When a Br atom (bonded to 3 Ru of the surface) of reacted Br2 (split into 2 × Br (on Ru)) on Ru(0001) slab with H adatoms in threefold fcc sites at full monolayer coverage (0.99 nm⁻² coverage) is calculated with r²SCAN ΔSCF on r²SCAN+rVV10 geometries (remark: other products may be lower), the core-level Br 3d5/2 binding energy (from the Fermi level, calibrated to one measured line) is 68.98 eV.

When a Br atom (in Br3Si; bonded to Si, and to Al of the surface) of reacted SiBr4 (split into Br3Si (on Al and Ni) and Br (on Al and Ni)) on bare NiAl(110) (coverage 1.08 per nm²) is calculated with RPBE ΔSCF on r²SCAN+rVV10 geometries (remark: its lab check passed, but had no case like this; other products may be lower), the core-level Br 3d5/2 binding energy (from the Fermi level, calibrated to one measured line) is 69.35 eV.

We ran PBEsol ΔSCF on r²SCAN+rVV10 geometries on a Br atom (in BBr2; bonded to B, and to Cu of the surface) of reacted BBr3 (split into BBr2 (on Cu) and Br (on Cu)) on pristine copper (111) substrate (1.14 nm⁻² coverage) (remark: its lab check passed, but had no case like this; other products may be lower) and found that its core-level Br 3d5/2 binding energy (from the Fermi level, calibrated to one measured line) is 69.29 eV.

We ran PBEsol ΔSCF on r²SCAN+rVV10 geometries on a Br atom (bonded to Sb; one of 3 alike) of gaseous antimony tribromide (SbBr3) (isolated molecular species) (remark: its lab check passed, but lacked some of these elements) and found that its core-level Br 3d5/2 binding energy (from the vacuum level, calibrated to one measured line) is 75.86 eV and its core-level Br 3d5/2 binding-energy shift (relative to Br bonded to H in gaseous HBr) is -1.50 eV.

We ran r²SCAN ΔSCF on r²SCAN+rVV10 geometries on a Br atom (in Br2Hf; bonded to Hf, and to Hf of the surface; accepting an H bond from O) of the adsorbed product of the step O-H* + O-HfBr3* → (O)2HfBr2* + HBr (earlier: HfBr4 binds at O-H and loses Br as HBr) on hydroxylated monoclinic HfO2(-111), with 2.3 terminal OH and 2.3 bridging OH per nm² (coverage 0.76 per nm²) (remark: its lab check passed, but had no case like this; the product may have lower forms) and found that its core-level Br 3d5/2 binding energy (from the vacuum level of the adsorbate-free surface, calibrated to one measured line) is 73.75 eV.

When a Br atom (bonded to Hf, and to 2 Mo of the surface; one of 2 alike) of intact adsorbed HfBr4 on 0.5 ML O(3-fold hollow)/Mo(110)-(2×1) (0.89 nm⁻² coverage) is calculated with PBEsol ΔSCF on r²SCAN+rVV10 geometries (remark: its lab check passed, but had no case like this; partly dissociated, with a bond stretched by over 18%), the core-level Br 3d5/2 binding energy (from the Fermi level, calibrated to one measured line) is 69.03 eV.

When a Br atom (in Br3Si; bonded to Si; one of 3 alike) of reacted SiBr4 (split into Br3Si (on Si) and Br (on Si)) on bare Si(100), with buckled dimers (p(2×2)) (coverage 0.85 per nm²) is calculated with PBEsol ΔSCF on r²SCAN+rVV10 geometries (remark: its lab check passed, but had no case like this; other products may be lower), the core-level Br 3d5/2 binding energy (from the vacuum level of the adsorbate-free surface, calibrated to one measured line) is 74.79 eV.

When a Br atom (bonded to 2 Ru of the surface) of reacted SiBr4 (split into BrSi (on Ru), 2 × Br (on Al and Ru) and Br (on Ru)) on pristine RuAl(110) (1.00 nm⁻² coverage) is calculated with PBEsol ΔSCF on r²SCAN+rVV10 geometries (remark: its lab check passed, but had no case like this; other products may be lower), the core-level Br 3d5/2 binding energy (from the Fermi level, calibrated to one measured line) is 69.04 eV.

When a Br atom (bonded to Si and Co of the surface) of reacted HBr (split into Br (on Co and Si) and H (on Co)) on clean CoSi2(111) with the surface stacking sequence Si/Co/Si (0.91 nm⁻² coverage) is calculated with PBEsol ΔSCF on r²SCAN+rVV10 geometries (remark: its lab check passed, but had no case like this; other products may be lower), the core-level Br 3d5/2 binding energy (from the Fermi level, calibrated to one measured line) is 69.05 eV.

When a Br atom (bonded to Al of the surface) of reacted SiBr4 (split into Br3Si (on Al and O) and Br (on Al)) on bare α-Al2O3(0001) (coverage 0.73 per nm²) is calculated with r²SCAN ΔSCF on r²SCAN+rVV10 geometries (remark: its lab check passed, but had no case like this; other products may be lower), the core-level Br 3d5/2 binding energy (from the vacuum level of the adsorbate-free surface, calibrated to one measured line) is 73.12 eV.

We ran PBEsol ΔSCF on r²SCAN+rVV10 geometries on a Br atom (bonded to 3 Ir of the surface; one of 2 alike) of reacted Br2 (split into 2 × Br (on Ir)) on bare Ir(111) (coverage 0.98 per nm²) (remark: other products may be lower) and found that its core-level Br 3d5/2 binding energy (from the Fermi level, calibrated to one measured line) is 69.36 eV.

When a Br atom (no bond to the surface; accepting 3 H bonds from N) of reacted HBr (split into Br (with no bond to the surface) and H (on N)) on AlN(0001) with three NH2 and one NH3 per four outermost Al atoms, one on each (1.00 nm⁻² coverage) is calculated with PBEsol ΔSCF on r²SCAN+rVV10 geometries (remark: its lab check passed, but had no case like this; the slab has an unscreened polarization field; the slab's own field lowers the top's lines by roughly 0.55 eV against the substrate's; other products may be lower), the core-level Br 3d5/2 binding energy (from the vacuum level of the adsorbate-free surface, calibrated to one measured line) is 71.32 eV.

We ran r²SCAN ΔSCF on r²SCAN+rVV10 geometries on a Br atom (in Br3Si; bonded to Si; one of 2 alike) of reacted SiBr4 (split into Br3Si (on Ni and Si) and Br (on Si)) on bare NiSi(010), in the setting Pnma, whose b is the shortest axis (coverage 0.89 per nm²) (remark: its lab check passed, but had no case like this; the thin slab distorts; the surface is metastable, as it has a lower form; other products may be lower) and found that its core-level Br 3d5/2 binding energy (from the Fermi level, calibrated to one measured line) is 69.71 eV.

We ran r²SCAN ΔSCF on r²SCAN+rVV10 geometries on a Br atom (bonded to Mg of the surface; accepting an H bond from O) of reacted HBr (split into Br (on Mg) and H (on O)) on bare MgO(100) (coverage 0.71 per nm²) (remark: its lab check passed, but had no case like this; other products may be lower) and found that its core-level Br 3d5/2 binding energy (from the vacuum level of the adsorbate-free surface, calibrated to one measured line) is 72.40 eV.

We ran r²SCAN ΔSCF on r²SCAN+rVV10 geometries on a Br atom (bonded to In of the surface) of reacted HBr (split into Br (on In) and H (on P)) on bare InP(110) (coverage 0.68 per nm²) (remark: its lab check passed, but had no case like this; other products may be lower) and found that its core-level Br 3d5/2 binding energy (from the vacuum level of the adsorbate-free surface, calibrated to one measured line) is 72.87 eV.

When a Br atom (bonded to Hf, and to Ti of the surface; one of 4 alike) of intact adsorbed HfBr4 on pristine TiN(100) (0.86 nm⁻² coverage) is calculated with PBEsol ΔSCF on r²SCAN+rVV10 geometries (remark: its lab check passed, but had no case like this), the core-level Br 3d5/2 binding energy (from the Fermi level, calibrated to one measured line) is 69.84 eV.

When a Br atom (bonded to Hf; accepting 2 H bonds from N; one of 4 alike) of intact adsorbed HfBr4 on (0001) face of beta-Si3N4 bearing 6.0 NH2 and 6.0 NH species per square nanometre (0.67 nm⁻² coverage) is calculated with HSE06 ΔSCF on r²SCAN+rVV10 geometries (remark: its lab check passed, but had no case like this), the core-level Br 3d5/2 binding energy (from the vacuum level of the adsorbate-free surface, calibrated to one measured line) is 73.09 eV.

When a Br atom (bonded to 3 Rh of the surface; one of 2 alike) of reacted Br2 (split into 2 × Br (on Rh)) on pristine rhodium (111) substrate (1.01 nm⁻² coverage) is calculated with RPBE ΔSCF on r²SCAN+rVV10 geometries (remark: other products may be lower), the core-level Br 3d5/2 binding energy (from the Fermi level, calibrated to one measured line) is 69.15 eV.

We ran HSE06 ΔSCF on r²SCAN+rVV10 geometries on a Br atom (bonded to Zr; one of 4 alike) of gaseous zirconium tetrabromide (ZrBr4) (isolated molecule) (remark: its lab check passed, but lacked some of these elements) and found that its core-level Br 3d5/2 binding energy (from the vacuum level, calibrated to one measured line) is 76.10 eV and its core-level Br 3d5/2 binding-energy shift (relative to Br bonded to H in gaseous HBr) is -1.26 eV.

We ran PBEsol ΔSCF on r²SCAN+rVV10 geometries on a Br atom (bonded to Hf; accepting an H bond from O; one of 4 alike) of intact adsorbed HfBr4 on OH-terminated α-cristobalite SiO2(101) bearing 4.9 single Si–OH groups per square nanometer (0.61 nm⁻² coverage) (remark: its lab check passed, but had no case like this) and found that its core-level Br 3d5/2 binding energy (from the vacuum level of the adsorbate-free surface, calibrated to one measured line) is 74.54 eV.

When a Br atom (bonded to Al; one of 3 alike) of gaseous aluminium tribromide (AlBr3) (isolated molecular species) is calculated with HSE06 ΔSCF on r²SCAN+rVV10 geometries (remark: its lab check passed, but lacked some of these elements), the core-level Br 3d5/2 binding energy (from the vacuum level, calibrated to one measured line) is 76.44 eV and the core-level Br 3d5/2 binding-energy shift (relative to Br bonded to H in gaseous HBr) is -0.92 eV.

We ran r²SCAN ΔSCF on r²SCAN+rVV10 geometries on a Br atom (bonded to Ge of the surface) of reacted HBr (split into Br (on Ge) and H (on Ge)) on bare Ge(100), with buckled dimers (p(2×2)) (coverage 0.78 per nm²) (remark: its lab check passed, but had no case like this; other products may be lower) and found that its core-level Br 3d5/2 binding energy (from the vacuum level of the adsorbate-free surface, calibrated to one measured line) is 73.42 eV.

When a Br atom (bonded to Si; one of 4 alike) of gaseous silicon tetrabromide (SiBr4) (isolated molecular species) is calculated with RPBE ΔSCF on r²SCAN+rVV10 geometries, the core-level Br 3d5/2 binding energy (from the vacuum level, calibrated to one measured line) is 76.44 eV and the core-level Br 3d5/2 binding-energy shift (relative to Br bonded to H in gaseous HBr) is -0.92 eV.

We ran RPBE ΔSCF on r²SCAN+rVV10 geometries on a Br atom (bonded to 3 Co of the surface) of reacted HBr (split into Br (on Co) and H (on Co)) on pristine cobalt (0001) substrate (1.19 nm⁻² coverage) (remark: other products may be lower) and found that its core-level Br 3d5/2 binding energy (from the Fermi level, calibrated to one measured line) is 69.12 eV.

We ran RPBE ΔSCF on r²SCAN+rVV10 geometries on a Br atom (bonded to Ga; one of 3 alike) of gaseous gallium tribromide (GaBr3) (isolated molecule) (remark: its lab check passed, but lacked some of these elements) and found that its core-level Br 3d5/2 binding energy (from the vacuum level, calibrated to one measured line) is 76.27 eV and its core-level Br 3d5/2 binding-energy shift (relative to Br bonded to H in gaseous HBr) is -1.09 eV.